Calculated properties

SnGaCuSe4 in I-4, +2% biaxial strain in the (001) plane by v2-sregTM => computed band gap 0.86 eV; vs measured: unstrained SnGaCuSe4 (tetragonal): band gap = 1.42 eV